Relaxed structures from a DFT study of Co substituting for Cu at the Σ5 (310)[001] symmetric tilt grain boundary in fcc Cu; one Co atom per 0.20 nm² of boundary, pulled along its normal at 0 K with the lateral lattice held, 40-site bicrystal 3.6 Å across at its narrowest with boundaries 12 Å apart

They can include metastable forms, forms that only their symmetry keeps from distorting, and reference structures, such as a clean host or a free molecule. Many lattices were held, and may come from another functional. Learned potentials proposed many of the starting structures, and made any amorphous part.

A periodic cell (2 Co and 38 Cu atoms, net moment 3.9 μB), relaxed in r2SCAN with the lattice held, which leaves a tensile stress of 1.8 GPa along z:
40
Lattice="3.5828 0 0 0 5.6649 0 0 0 23.3143" pbc="T T T"
Cu 0.894 0.903 0.007
Co 2.685 4.711 0.009
Cu 0.893 3.14 1.158
Cu 2.685 1.412 1.569
Cu 0.893 5.37 2.101
Cu 2.685 3.708 2.719
Cu 0.893 1.962 3.307
Cu 2.685 0.282 3.84
Cu 0.893 4.253 4.408
Cu 2.684 2.549 4.991
Cu 0.893 0.845 5.558
Cu 2.685 4.819 6.113
Cu 0.893 3.115 6.68
Cu 2.685 1.411 7.263
Cu 0.893 5.382 7.832
Cu 2.685 3.702 8.365
Cu 0.893 1.957 8.953
Cu 2.685 0.295 9.57
Cu 0.893 4.253 10.103
Cu 2.685 2.524 10.514
Co 0.893 0.956 11.666
Cu 2.685 4.764 11.664
Cu 2.685 2.526 12.815
Cu 0.894 4.255 13.226
Cu 2.685 0.296 13.759
Cu 0.894 1.958 14.376
Cu 2.685 3.704 14.964
Cu 0.894 5.384 15.497
Cu 2.685 1.413 16.065
Cu 0.894 3.117 16.648
Cu 2.685 4.821 17.216
Cu 0.893 0.847 17.771
Cu 2.685 2.551 18.338
Cu 0.894 4.255 18.921
Cu 2.685 0.284 19.489
Cu 0.894 1.964 20.023
Cu 2.685 3.709 20.61
Cu 0.894 5.371 21.227
Cu 2.685 1.413 21.76
Cu 0.894 3.142 22.171

A periodic cell (2 Co and 38 Cu atoms, net moment 4 μB), relaxed in r2SCAN with the lattice held, which leaves a tensile stress of 6.7 GPa along z:
40
Lattice="3.5828 0 0 0 5.6649 0 0 0 24.0137" pbc="T T T"
Cu 0.894 0.867 0.008
Co 2.685 4.672 0.012
Cu 0.892 3.098 1.189
Cu 2.684 1.363 1.644
Cu 0.892 5.336 2.175
Cu 2.683 3.664 2.822
Cu 0.892 1.938 3.414
Cu 2.683 0.255 3.967
Cu 0.891 4.235 4.551
Cu 2.683 2.536 5.151
Cu 0.891 0.839 5.728
Cu 2.683 4.818 6.305
Cu 0.891 3.122 6.884
Cu 2.683 1.423 7.481
Cu 0.891 5.402 8.065
Cu 2.683 3.72 8.621
Cu 0.892 1.99 9.216
Cu 2.683 0.327 9.854
Cu 0.893 4.298 10.389
Cu 2.684 2.565 10.839
Co 0.894 0.999 12.014
Cu 2.685 4.808 12.014
Cu 2.687 2.566 13.189
Cu 0.895 4.299 13.64
Cu 2.687 0.328 14.173
Cu 0.896 1.992 14.811
Cu 2.687 3.722 15.408
Cu 0.896 5.404 15.964
Cu 2.688 1.425 16.547
Cu 0.897 3.123 17.145
Cu 2.688 4.82 17.723
Cu 0.896 0.841 18.301
Cu 2.688 2.537 18.879
Cu 0.896 4.237 19.479
Cu 2.687 0.257 20.063
Cu 0.896 1.94 20.617
Cu 2.687 3.666 21.209
Cu 0.896 5.338 21.854
Cu 2.686 1.365 22.387
Cu 0.895 3.101 22.842

A periodic cell (2 Co and 38 Cu atoms, net moment 4.2 μB), relaxed in r2SCAN with the lattice held, which leaves a tensile stress of 11.0 GPa along z:
40
Lattice="3.5828 0 0 0 5.6649 0 0 0 24.7131" pbc="T T T"
Cu 0.896 0.825 0.006
Co 2.688 4.634 0.006
Cu 0.895 3.07 1.208
Cu 2.687 1.334 1.699
Cu 0.895 5.314 2.235
Cu 2.686 3.647 2.895
Cu 0.895 1.93 3.501
Cu 2.686 0.246 4.081
Cu 0.895 4.23 4.68
Cu 2.686 2.538 5.29
Cu 0.894 0.846 5.882
Cu 2.686 4.828 6.485
Cu 0.894 3.136 7.077
Cu 2.686 1.444 7.687
Cu 0.895 5.428 8.287
Cu 2.686 3.744 8.867
Cu 0.895 2.027 9.472
Cu 2.686 0.36 10.134
Cu 0.896 4.34 10.669
Cu 2.687 2.604 11.159
Co 0.897 1.039 12.355
Cu 2.688 4.848 12.363
Cu 2.689 2.601 13.564
Cu 0.898 4.338 14.055
Cu 2.69 0.359 14.593
Cu 0.898 2.026 15.252
Cu 2.69 3.743 15.857
Cu 0.899 5.427 16.437
Cu 2.69 1.443 17.037
Cu 0.899 3.135 17.647
Cu 2.69 4.827 18.239
Cu 0.899 0.845 18.842
Cu 2.69 2.537 19.434
Cu 0.899 4.23 20.044
Cu 2.69 0.245 20.644
Cu 0.898 1.929 21.224
Cu 2.69 3.646 21.828
Cu 0.898 5.314 22.489
Cu 2.689 1.334 23.026
Cu 0.898 3.07 23.516

A periodic cell (2 Co and 38 Cu atoms, net moment 4.3 μB), relaxed in r2SCAN with the lattice held, which leaves a tensile stress of 14.2 GPa along z:
40
Lattice="3.5828 0 0 0 5.6649 0 0 0 25.4126" pbc="T T T"
Cu 0.898 0.827 0.004
Cu 0.896 3.067 1.239
Cu 2.687 1.323 1.768
Cu 0.896 5.31 2.316
Cu 2.687 3.63 3.003
Cu 0.895 1.924 3.607
Cu 2.686 0.239 4.204
Cu 0.895 4.224 4.824
Cu 2.685 2.532 5.449
Cu 0.894 0.844 6.052
Cu 2.685 4.829 6.675
Cu 0.894 3.139 7.279
Cu 2.685 1.45 7.905
Cu 0.894 5.435 8.519
Cu 2.686 3.75 9.12
Cu 0.895 2.041 9.73
Cu 2.687 0.368 10.413
Cu 0.895 4.353 10.952
Cu 2.687 2.613 11.479
Co 0.897 1.055 12.708
Cu 2.689 4.86 12.709
Cu 2.691 2.613 13.939
Cu 0.9 4.353 14.466
Cu 2.692 0.368 15.006
Cu 0.901 2.041 15.689
Cu 2.693 3.749 16.298
Cu 0.901 5.435 16.898
Cu 2.693 1.448 17.514
Cu 0.902 3.138 18.139
Cu 2.693 4.827 18.743
Cu 0.902 0.842 19.366
Cu 2.693 2.531 19.969
Cu 0.902 4.222 20.595
Cu 2.693 0.237 21.213
Cu 0.901 1.922 21.81
Cu 2.692 3.627 22.414
Cu 0.9 5.308 23.104
Cu 2.691 1.32 23.649
Cu 0.9 3.063 24.176
Co 2.689 4.625 25.407

A periodic cell (2 Co and 38 Cu atoms, net moment 4.2 μB), relaxed in r2SCAN with the lattice held, which leaves a tensile stress of 16.5 GPa along z:
40
Lattice="3.5828 0 0 0 5.6649 0 0 0 26.112" pbc="T T T"
Cu 0.897 0.773 0.036
Cu 0.896 3.141 1.208
Cu 2.687 1.375 1.835
Cu 0.896 5.347 2.446
Cu 2.687 3.652 3.091
Cu 0.896 1.959 3.681
Cu 2.687 0.262 4.323
Cu 0.895 4.232 4.952
Cu 2.687 2.538 5.586
Cu 0.895 0.846 6.201
Cu 2.687 4.819 6.841
Cu 0.896 3.127 7.457
Cu 2.687 1.431 8.089
Cu 0.896 5.401 8.719
Cu 2.688 3.7 9.364
Cu 0.897 2.009 9.956
Cu 2.688 0.31 10.587
Cu 0.899 4.281 11.212
Cu 2.691 2.512 11.847
Cu 2.697 4.894 13.01
Co 0.908 1.093 13.415
Cu 2.7 2.714 14.38
Cu 0.909 4.413 14.912
Cu 2.701 0.417 15.429
Cu 0.909 2.092 16.171
Cu 2.701 3.792 16.795
Cu 0.909 5.466 17.394
Cu 2.7 1.47 18.026
Cu 0.909 3.151 18.662
Cu 2.699 4.836 19.276
Cu 0.907 0.844 19.917
Cu 2.698 2.528 20.534
Cu 0.905 4.208 21.164
Cu 2.696 0.213 21.795
Cu 0.903 1.891 22.398
Cu 2.693 3.594 23.033
Cu 0.9 5.262 23.745
Cu 2.691 1.261 24.281
Cu 0.899 2.969 24.802
Co 2.689 4.592 25.743

A periodic cell (2 Co and 38 Cu atoms, net moment 4.5 μB), relaxed in r2SCAN with the lattice held, which leaves a tensile stress of 18.4 GPa along z:
40
Lattice="3.5828 0 0 0 5.6649 0 0 0 26.8114" pbc="T T T"
Cu 0.904 0.791 0.024
Cu 0.889 3.155 1.233
Cu 2.68 1.385 1.923
Cu 0.886 5.355 2.566
Cu 2.676 3.657 3.213
Cu 0.884 1.97 3.793
Cu 2.674 0.271 4.458
Cu 0.882 4.238 5.101
Cu 2.673 2.541 5.752
Cu 0.881 0.847 6.376
Cu 2.671 4.823 7.028
Cu 0.88 3.129 7.652
Cu 2.672 1.432 8.304
Cu 0.881 5.399 8.946
Cu 2.672 3.7 9.611
Cu 0.882 2.016 10.192
Cu 2.674 0.315 10.839
Cu 0.886 4.287 11.482
Cu 2.673 2.516 12.171
Cu 2.704 4.883 13.38
Co 0.929 1.022 13.947
Cu 2.71 2.683 14.772
Cu 0.916 4.394 15.332
Cu 2.706 0.393 15.919
Cu 0.916 2.074 16.609
Cu 2.709 3.77 17.248
Cu 0.917 5.447 17.888
Cu 2.71 1.459 18.514
Cu 0.918 3.14 19.149
Cu 2.709 4.826 19.784
Cu 0.918 0.843 20.431
Cu 2.709 2.529 21.065
Cu 0.917 4.212 21.699
Cu 2.708 0.222 22.327
Cu 0.917 1.899 22.966
Cu 2.707 3.596 23.604
Cu 0.915 5.278 24.294
Cu 2.705 1.277 24.884
Cu 0.912 2.991 25.443
Co 2.7 4.655 26.265

A periodic cell (2 Co and 38 Cu atoms, net moment 3 μB), relaxed in PBEsol with the lattice held, which leaves a tensile stress of 2.4 GPa along z:
40
Lattice="3.5692 0 0 0 5.6434 0 0 0 23.2259" pbc="T T T"
Cu 0.894 0.868 -0.001
Co 2.678 4.681 -0.001
Cu 0.894 3.122 1.138
Cu 2.679 1.389 1.539
Cu 0.895 5.337 2.082
Cu 2.679 3.684 2.686
Cu 0.895 1.946 3.278
Cu 2.679 0.274 3.815
Cu 0.894 4.23 4.379
Cu 2.679 2.535 4.96
Cu 0.895 0.838 5.528
Cu 2.679 4.796 6.083
Cu 0.894 3.1 6.651
Cu 2.679 1.405 7.231
Cu 0.894 5.36 7.796
Cu 2.679 3.687 8.334
Cu 0.894 1.95 8.925
Cu 2.679 0.297 9.527
Cu 0.894 4.245 10.072
Cu 2.679 2.511 10.474
Co 0.895 0.956 11.618
Cu 2.679 4.768 11.611
Cu 2.679 2.516 12.751
Cu 0.895 4.249 13.153
Cu 2.679 0.3 13.695
Cu 0.894 1.953 14.299
Cu 2.679 3.692 14.891
Cu 0.894 5.364 15.428
Cu 2.679 1.408 15.992
Cu 0.894 3.102 16.572
Cu 2.679 4.799 17.141
Cu 0.894 0.841 17.696
Cu 2.679 2.538 18.264
Cu 0.894 4.232 18.844
Cu 2.678 0.276 19.409
Cu 0.894 1.949 19.946
Cu 2.678 3.687 20.538
Cu 0.894 5.339 21.141
Cu 2.678 1.391 21.685
Cu 0.894 3.124 22.086

A periodic cell (2 Co and 38 Cu atoms, net moment 3.2 μB), relaxed in PBEsol with the lattice held, which leaves a tensile stress of 7.7 GPa along z:
40
Lattice="3.5692 0 0 0 5.6434 0 0 0 23.9227" pbc="T T T"
Cu 0.886 0.82 -0.001
Co 2.671 4.64 0.008
Cu 0.886 3.078 1.163
Cu 2.671 1.34 1.603
Cu 0.886 5.302 2.148
Cu 2.671 3.646 2.773
Cu 0.886 1.925 3.375
Cu 2.671 0.25 3.935
Cu 0.886 4.214 4.516
Cu 2.671 2.526 5.11
Cu 0.886 0.836 5.691
Cu 2.671 4.799 6.27
Cu 0.886 3.109 6.85
Cu 2.671 1.421 7.445
Cu 0.886 5.385 8.026
Cu 2.671 3.709 8.587
Cu 0.886 1.989 9.187
Cu 2.671 0.333 9.81
Cu 0.886 4.294 10.359
Cu 2.671 2.555 10.8
Co 0.886 1 11.972
Cu 2.671 4.82 11.96
Cu 2.671 2.562 13.125
Cu 0.886 4.3 13.564
Cu 2.671 0.338 14.109
Cu 0.886 1.994 14.735
Cu 2.671 3.716 15.337
Cu 0.886 5.39 15.897
Cu 2.67 1.426 16.477
Cu 0.886 3.115 17.072
Cu 2.67 4.804 17.653
Cu 0.886 0.842 18.232
Cu 2.671 2.531 18.812
Cu 0.886 4.219 19.406
Cu 2.671 0.255 19.988
Cu 0.886 1.931 20.548
Cu 2.67 3.651 21.149
Cu 0.886 5.307 21.772
Cu 2.67 1.345 22.32
Cu 0.886 3.085 22.761

A periodic cell (2 Co and 38 Cu atoms, net moment 3.4 μB), relaxed in PBEsol with the lattice held, which leaves a tensile stress of 11.9 GPa along z:
40
Lattice="3.5692 0 0 0 5.6434 0 0 0 24.6194" pbc="T T T"
Cu 0.885 0.791 0.002
Co 2.669 4.617 0.005
Cu 0.885 3.056 1.189
Cu 2.67 1.312 1.667
Cu 0.885 5.281 2.216
Cu 2.67 3.621 2.865
Cu 0.885 1.912 3.473
Cu 2.67 0.235 4.055
Cu 0.885 4.203 4.654
Cu 2.67 2.518 5.262
Cu 0.885 0.833 5.856
Cu 2.67 4.799 6.458
Cu 0.886 3.114 7.051
Cu 2.67 1.429 7.659
Cu 0.886 5.397 8.259
Cu 2.67 3.72 8.84
Cu 0.886 2.011 9.448
Cu 2.67 0.351 10.096
Cu 0.886 4.32 10.646
Cu 2.67 2.576 11.124
Co 0.885 1.017 12.309
Cu 2.67 4.843 12.311
Cu 2.67 2.577 13.498
Cu 0.885 4.321 13.977
Cu 2.67 0.351 14.526
Cu 0.885 2.012 15.175
Cu 2.67 3.721 15.782
Cu 0.885 5.398 16.364
Cu 2.669 1.43 16.963
Cu 0.885 3.115 17.572
Cu 2.669 4.8 18.165
Cu 0.885 0.834 18.767
Cu 2.669 2.519 19.361
Cu 0.885 4.204 19.969
Cu 2.669 0.236 20.568
Cu 0.884 1.913 21.15
Cu 2.669 3.622 21.758
Cu 0.885 5.283 22.406
Cu 2.669 1.313 22.955
Cu 0.885 3.058 23.434

A periodic cell (2 Co and 38 Cu atoms, net moment 3.6 μB), relaxed in PBEsol with the lattice held, which leaves a tensile stress of 15.3 GPa along z:
40
Lattice="3.5692 0 0 0 5.6434 0 0 0 25.3162" pbc="T T T"
Cu 0.884 0.777 -0.002
Co 2.669 4.607 0.011
Cu 0.884 3.044 1.212
Cu 2.669 1.295 1.726
Cu 0.884 5.271 2.279
Cu 2.669 3.604 2.952
Cu 0.884 1.903 3.567
Cu 2.669 0.225 4.168
Cu 0.884 4.194 4.787
Cu 2.669 2.512 5.409
Cu 0.884 0.829 6.016
Cu 2.669 4.797 6.64
Cu 0.884 3.113 7.247
Cu 2.668 1.431 7.869
Cu 0.884 5.401 8.487
Cu 2.669 3.722 9.089
Cu 0.884 2.022 9.704
Cu 2.668 0.355 10.377
Cu 0.884 4.331 10.93
Cu 2.669 2.582 11.443
Co 0.884 1.019 12.643
Cu 2.669 4.849 12.658
Cu 2.669 2.576 13.867
Cu 0.884 4.326 14.384
Cu 2.668 0.352 14.94
Cu 0.884 2.02 15.611
Cu 2.669 3.72 16.224
Cu 0.884 5.399 16.826
Cu 2.669 1.43 17.445
Cu 0.884 3.113 18.067
Cu 2.669 4.796 18.674
Cu 0.884 0.829 19.298
Cu 2.669 2.512 19.905
Cu 0.884 4.195 20.527
Cu 2.669 0.226 21.145
Cu 0.884 1.905 21.748
Cu 2.669 3.605 22.361
Cu 0.884 5.273 23.033
Cu 2.669 1.299 23.588
Cu 0.884 3.049 24.104

A periodic cell (2 Co and 38 Cu atoms, net moment 3.6 μB), relaxed in PBEsol with the lattice held, which leaves a tensile stress of 17.3 GPa along z:
40
Lattice="3.5692 0 0 0 5.6434 0 0 0 26.013" pbc="T T T"
Co 2.673 4.555 0.465
Cu 0.888 2.934 1.306
Cu 2.672 1.221 1.807
Cu 0.888 5.217 2.365
Cu 2.672 3.557 3.059
Cu 0.887 1.864 3.701
Cu 2.672 0.196 4.307
Cu 0.887 4.177 4.934
Cu 2.672 2.506 5.561
Cu 0.887 0.829 6.181
Cu 2.671 4.805 6.819
Cu 0.887 3.128 7.438
Cu 2.671 1.457 8.065
Cu 0.886 5.438 8.693
Cu 2.671 3.77 9.299
Cu 0.886 2.077 9.94
Cu 2.671 0.417 10.634
Cu 0.886 4.413 11.193
Cu 2.671 2.7 11.694
Co 0.886 1.078 12.531
Cu 2.671 4.919 13.036
Cu 2.671 2.447 14.166
Cu 0.886 4.231 14.802
Cu 2.671 0.277 15.453
Cu 0.886 1.976 16.066
Cu 2.671 3.659 16.657
Cu 0.886 5.356 17.308
Cu 2.671 1.406 17.937
Cu 0.887 3.098 18.57
Cu 2.672 4.786 19.186
Cu 0.887 0.833 19.826
Cu 2.672 2.522 20.442
Cu 0.887 4.214 21.076
Cu 2.671 0.264 21.705
Cu 0.887 1.961 22.355
Cu 2.672 3.645 22.946
Cu 0.887 5.343 23.562
Cu 2.672 1.389 24.21
Cu 0.888 3.172 24.844
Cu 0.888 0.713 25.978

A periodic cell (2 Co and 38 Cu atoms, net moment 3.6 μB), relaxed in PBEsol with the lattice held, which leaves a tensile stress of 19.3 GPa along z:
40
Lattice="3.5692 0 0 0 5.6434 0 0 0 26.7098" pbc="T T T"
Co 2.672 4.564 0.591
Cu 0.888 2.928 1.365
Cu 2.672 1.219 1.891
Cu 0.887 5.216 2.459
Cu 2.672 3.551 3.165
Cu 0.887 1.862 3.816
Cu 2.672 0.193 4.437
Cu 0.888 4.173 5.08
Cu 2.672 2.502 5.711
Cu 0.887 0.825 6.343
Cu 2.671 4.798 6.998
Cu 0.887 3.121 7.63
Cu 2.671 1.45 8.262
Cu 0.887 5.431 8.902
Cu 2.671 3.762 9.524
Cu 0.887 2.073 10.175
Cu 2.672 0.408 10.882
Cu 0.887 4.405 11.451
Cu 2.671 2.696 11.974
Co 0.888 1.06 12.749
Cu 2.672 4.911 13.372
Cu 2.672 2.392 14.499
Cu 0.888 4.186 15.216
Cu 2.673 0.241 15.888
Cu 0.888 1.95 16.504
Cu 2.673 3.633 17.106
Cu 0.888 5.336 17.773
Cu 2.672 1.393 18.416
Cu 0.888 3.09 19.067
Cu 2.672 4.784 19.699
Cu 0.888 0.835 20.35
Cu 2.672 2.53 20.983
Cu 0.888 4.228 21.633
Cu 2.672 0.284 22.276
Cu 0.887 1.987 22.944
Cu 2.672 3.67 23.544
Cu 0.887 5.379 24.162
Cu 2.672 1.434 24.833
Cu 0.888 3.227 25.549
Cu 0.887 0.713 26.678

A periodic cell (2 Co and 38 Cu atoms, net moment 3.6 μB), relaxed in PBEsol with the lattice held, which leaves a tensile stress of 20.8 GPa along z:
40
Lattice="3.5692 0 0 0 5.6434 0 0 0 27.4065" pbc="T T T"
Cu 0.886 0.746 0
Co 2.671 4.61 0.725
Cu 0.886 2.958 1.438
Cu 2.671 1.249 1.991
Cu 0.886 5.242 2.575
Cu 2.67 3.573 3.281
Cu 0.885 1.884 3.943
Cu 2.671 0.211 4.58
Cu 0.885 4.187 5.231
Cu 2.67 2.515 5.869
Cu 0.885 0.834 6.511
Cu 2.67 4.804 7.18
Cu 0.885 3.123 7.824
Cu 2.669 1.45 8.461
Cu 0.885 5.426 9.113
Cu 2.67 3.753 9.75
Cu 0.885 2.065 10.41
Cu 2.669 0.395 11.118
Cu 0.885 4.389 11.702
Cu 2.67 2.681 12.252
Co 0.885 1.03 12.973
Cu 2.67 4.891 13.697
Cu 2.669 2.322 14.829
Cu 0.884 4.126 15.641
Cu 2.668 0.195 16.333
Cu 0.884 1.911 16.955
Cu 2.669 3.598 17.568
Cu 0.884 5.306 18.245
Cu 2.668 1.368 18.901
Cu 0.884 3.072 19.569
Cu 2.669 4.772 20.217
Cu 0.884 0.829 20.876
Cu 2.669 2.529 21.522
Cu 0.884 4.232 22.192
Cu 2.669 0.294 22.846
Cu 0.884 2.001 23.524
Cu 2.669 3.689 24.138
Cu 0.884 5.404 24.758
Cu 2.669 1.473 25.451
Cu 0.886 3.27 26.257

A periodic cell (2 Co and 38 Cu atoms, net moment 3.6 μB), relaxed in PBEsol with the lattice held, which leaves a tensile stress of 21.3 GPa along z:
40
Lattice="3.5692 0 0 0 5.6434 0 0 0 27.7549" pbc="T T T"
Cu 0.884 0.76 0.021
Co 2.669 4.625 0.784
Cu 0.884 2.968 1.476
Cu 2.668 1.259 2.041
Cu 0.884 5.249 2.632
Cu 2.669 3.576 3.337
Cu 0.884 1.888 4.005
Cu 2.669 0.212 4.644
Cu 0.884 4.184 5.306
Cu 2.668 2.509 5.943
Cu 0.884 0.827 6.59
Cu 2.669 4.794 7.266
Cu 0.884 3.111 7.914
Cu 2.669 1.436 8.554
Cu 0.884 5.409 9.208
Cu 2.669 3.733 9.855
Cu 0.884 2.045 10.52
Cu 2.669 0.373 11.225
Cu 0.884 4.362 11.815
Cu 2.668 2.653 12.383
Co 0.884 0.994 13.071
Cu 2.668 4.862 13.834
Cu 2.667 2.319 14.996
Cu 0.884 4.122 15.866
Cu 2.669 0.202 16.568
Cu 0.885 1.92 17.19
Cu 2.67 3.61 17.812
Cu 0.885 5.319 18.487
Cu 2.669 1.384 19.154
Cu 0.885 3.092 19.826
Cu 2.67 4.794 20.483
Cu 0.885 0.85 21.139
Cu 2.669 2.553 21.794
Cu 0.885 4.259 22.468
Cu 2.671 0.324 23.131
Cu 0.887 2.032 23.807
Cu 2.672 3.722 24.43
Cu 0.886 5.44 25.05
Cu 2.67 1.52 25.754
Cu 0.884 3.325 26.625

A periodic cell (2 Co and 38 Cu atoms, net moment 3.4 μB), relaxed in RPBE with the lattice held, which leaves a tensile stress of 1.8 GPa along z:
40
Lattice="3.6801 0 0 0 5.8187 0 0 0 23.9472" pbc="T T T"
Cu 0.918 0.899 0.002
Co 2.758 4.828 0.005
Cu 0.918 3.219 1.18
Cu 2.758 1.435 1.598
Cu 0.918 5.504 2.151
Cu 2.758 3.798 2.78
Cu 0.918 2.007 3.385
Cu 2.758 0.281 3.939
Cu 0.918 4.361 4.52
Cu 2.758 2.613 5.12
Cu 0.918 0.864 5.702
Cu 2.758 4.945 6.276
Cu 0.918 3.197 6.858
Cu 2.758 1.448 7.458
Cu 0.918 5.528 8.039
Cu 2.758 3.803 8.593
Cu 0.918 2.011 9.198
Cu 2.758 0.306 9.828
Cu 0.918 4.374 10.38
Cu 2.758 2.59 10.798
Co 0.918 0.98 11.973
Cu 2.758 4.908 11.976
Cu 2.758 2.588 13.154
Cu 0.918 4.372 13.572
Cu 2.758 0.304 14.125
Cu 0.918 2.009 14.755
Cu 2.758 3.801 15.358
Cu 0.918 5.527 15.913
Cu 2.758 1.447 16.494
Cu 0.918 3.196 17.094
Cu 2.758 4.944 17.676
Cu 0.918 0.864 18.25
Cu 2.758 2.612 18.832
Cu 0.918 4.361 19.431
Cu 2.758 0.281 20.012
Cu 0.918 2.007 20.567
Cu 2.758 3.798 21.171
Cu 0.918 5.503 21.8
Cu 2.758 1.435 22.353
Cu 0.918 3.219 22.772

A periodic cell (2 Co and 38 Cu atoms, net moment 3.6 μB), relaxed in RPBE with the lattice held, which leaves a tensile stress of 5.7 GPa along z:
40
Lattice="3.6801 0 0 0 5.8187 0 0 0 24.6656" pbc="T T T"
Cu 0.916 0.854 0.002
Co 2.756 4.787 0.003
Cu 0.916 3.181 1.205
Cu 2.756 1.391 1.665
Cu 0.916 5.472 2.218
Cu 2.756 3.764 2.872
Cu 0.916 1.989 3.485
Cu 2.756 0.26 4.063
Cu 0.916 4.348 4.661
Cu 2.756 2.606 5.275
Cu 0.916 0.863 5.869
Cu 2.756 4.948 6.469
Cu 0.916 3.206 7.063
Cu 2.756 1.463 7.676
Cu 0.916 5.551 8.274
Cu 2.756 3.822 8.853
Cu 0.916 2.047 9.466
Cu 2.756 0.338 10.117
Cu 0.916 4.419 10.673
Cu 2.756 2.63 11.133
Co 0.916 1.026 12.34
Cu 2.756 4.959 12.335
Cu 2.755 2.633 13.539
Cu 0.915 4.422 13.998
Cu 2.755 0.34 14.552
Cu 0.915 2.048 15.204
Cu 2.755 3.823 15.818
Cu 0.915 5.552 16.396
Cu 2.755 1.464 16.994
Cu 0.915 3.207 17.608
Cu 2.755 4.949 18.202
Cu 0.915 0.865 18.802
Cu 2.755 2.607 19.396
Cu 0.915 4.349 20.01
Cu 2.755 0.261 20.607
Cu 0.915 1.99 21.186
Cu 2.756 3.765 21.799
Cu 0.915 5.473 22.451
Cu 2.756 1.392 23.006
Cu 0.916 3.182 23.465

A periodic cell (2 Co and 38 Cu atoms, net moment 3.7 μB), relaxed in RPBE with the lattice held, which leaves a tensile stress of 8.8 GPa along z:
40
Lattice="3.6801 0 0 0 5.8187 0 0 0 25.384" pbc="T T T"
Cu 0.92 0.821 0.003
Cu 0.92 3.162 1.226
Cu 2.76 1.367 1.727
Cu 0.92 5.457 2.289
Cu 2.76 3.741 2.962
Cu 0.92 1.98 3.581
Cu 2.76 0.248 4.184
Cu 0.92 4.34 4.799
Cu 2.76 2.602 5.426
Cu 0.92 0.864 6.034
Cu 2.759 4.951 6.659
Cu 0.92 3.213 7.265
Cu 2.759 1.476 7.893
Cu 0.92 5.567 8.51
Cu 2.76 3.836 9.111
Cu 0.92 2.073 9.732
Cu 2.76 0.359 10.408
Cu 0.92 4.45 10.965
Cu 2.761 2.656 11.462
Co 0.92 1.052 12.682
Cu 2.76 4.987 12.692
Cu 2.76 2.651 13.92
Cu 0.92 4.445 14.418
Cu 2.759 0.355 14.978
Cu 0.92 2.069 15.653
Cu 2.759 3.831 16.272
Cu 0.92 5.562 16.874
Cu 2.759 1.468 17.49
Cu 0.919 3.207 18.118
Cu 2.76 4.946 18.725
Cu 0.92 0.857 19.349
Cu 2.759 2.596 19.957
Cu 0.919 4.333 20.584
Cu 2.759 0.24 21.2
Cu 0.92 1.972 21.8
Cu 2.76 3.735 22.423
Cu 0.919 5.449 23.102
Cu 2.759 1.357 23.656
Cu 0.92 3.149 24.152
Co 2.763 4.754 25.359

A periodic cell (2 Co and 38 Cu atoms, net moment 4 μB), relaxed in RPBE with the lattice held, which leaves a tensile stress of 11.1 GPa along z:
40
Lattice="3.6801 0 0 0 5.8187 0 0 0 26.1024" pbc="T T T"
Cu 0.918 0.834 0.001
Cu 0.917 3.162 1.259
Cu 2.757 1.362 1.799
Cu 0.917 5.459 2.363
Cu 2.757 3.733 3.067
Cu 0.918 1.98 3.687
Cu 2.757 0.246 4.305
Cu 0.917 4.338 4.942
Cu 2.757 2.6 5.585
Cu 0.917 0.863 6.205
Cu 2.757 4.953 6.847
Cu 0.917 3.216 7.466
Cu 2.756 1.478 8.111
Cu 0.917 5.569 8.746
Cu 2.757 3.836 9.364
Cu 0.917 2.084 9.986
Cu 2.757 0.358 10.688
Cu 0.917 4.455 11.254
Cu 2.757 2.655 11.79
Co 0.916 1.054 13.048
Cu 2.757 4.98 13.051
Cu 2.757 2.655 14.312
Cu 0.917 4.454 14.849
Cu 2.757 0.357 15.413
Cu 0.918 2.082 16.118
Cu 2.757 3.836 16.737
Cu 0.918 5.568 17.357
Cu 2.757 1.477 17.991
Cu 0.918 3.214 18.636
Cu 2.757 4.951 19.256
Cu 0.917 0.862 19.897
Cu 2.757 2.597 20.518
Cu 0.917 4.335 21.161
Cu 2.758 0.244 21.797
Cu 0.917 1.977 22.415
Cu 2.757 3.73 23.035
Cu 0.918 5.456 23.742
Cu 2.758 1.359 24.304
Cu 0.918 3.156 24.84
Co 2.758 4.759 26.093

A periodic cell (2 Co and 38 Cu atoms, net moment 3.9 μB), relaxed in RPBE with the lattice held, which leaves a tensile stress of 13.3 GPa along z:
40
Lattice="3.6801 0 0 0 5.8187 0 0 0 26.8208" pbc="T T T"
Cu 0.914 0.85 0
Cu 0.915 3.185 1.284
Cu 2.755 1.379 1.864
Cu 0.915 5.477 2.44
Cu 2.755 3.742 3.164
Cu 0.915 1.993 3.789
Cu 2.755 0.257 4.431
Cu 0.915 4.345 5.089
Cu 2.754 2.606 5.743
Cu 0.914 0.867 6.379
Cu 2.755 4.953 7.044
Cu 0.915 3.214 7.682
Cu 2.755 1.476 8.335
Cu 0.915 5.565 8.991
Cu 2.754 3.829 9.632
Cu 0.915 2.076 10.263
Cu 2.755 0.348 10.995
Cu 0.915 4.442 11.551
Cu 2.754 2.642 12.127
Co 0.914 1.056 13.409
Cu 2.754 4.979 13.408
Cu 2.755 2.641 14.69
Cu 0.914 4.44 15.266
Cu 2.755 0.346 15.822
Cu 0.915 2.074 16.554
Cu 2.754 3.827 17.185
Cu 0.915 5.563 17.825
Cu 2.754 1.474 18.481
Cu 0.915 3.211 19.134
Cu 2.755 4.95 19.772
Cu 0.916 0.864 20.438
Cu 2.754 2.603 21.074
Cu 0.915 4.341 21.728
Cu 2.754 0.253 22.386
Cu 0.914 1.988 23.026
Cu 2.754 3.738 23.653
Cu 0.915 5.472 24.38
Cu 2.755 1.373 24.952
Cu 0.914 3.176 25.528
Co 2.755 4.773 26.804
